{"compound": "Tl2BaCeCl8", "space_group": "Pmmm, orthorhombic", "method": "r2SCAN+rVV10", "distance to the next valence band [eV]": 0.28}
{"compound": "Na2S3", "space_group": "C2/c, monoclinic", "method": "r²SCAN", "distance to the next valence band [eV]": 0.62}
{"compound": "BaScF5", "space_group": "C2/c", "method": "r²SCAN", "distance to the next valence band [eV]": 0.00}
{"compound": "AgWSbO6", "space_group": "P-31c", "method": "r²SCAN", "distance to the next valence band [eV]": 0.11}
{"compound": "CsTiON", "space_group": "Pca21, orthorhombic", "method": "r²SCAN", "distance to the next valence band [eV]": 0.00}
{"compound": "Ca2YSbO6", "space_group": "Pc, monoclinic", "method": "r²SCAN", "distance to the next valence band [eV]": 0.00}
{"compound": "K3La2NdO6", "space_group": "C2/m, monoclinic", "method": "r²SCAN", "distance to the next valence band [eV]": 0.02}
{"compound": "NaInP2O7", "space_group": "C2, monoclinic", "method": "r²SCAN", "distance to the next valence band [eV]": 0.19}
{"compound": "Ag14Sn2Te9", "space_group": "P-1, triclinic", "method": "r2SCAN+rVV10", "distance to the next valence band [eV]": 0.03}
{"compound": "Sr2Ag2TeSF2", "space_group": "P4mm, tetragonal", "method": "r²SCAN", "distance to the next valence band [eV]": 0.00}
{"compound": "CaPtO3", "space_group": "Pnma, orthorhombic", "method": "r²SCAN", "distance to the next valence band [eV]": 0.00}
{"compound": "FrHTe", "space_group": "Amm2, orthorhombic", "method": "r2SCAN+rVV10", "distance to the next valence band [eV]": 0.18}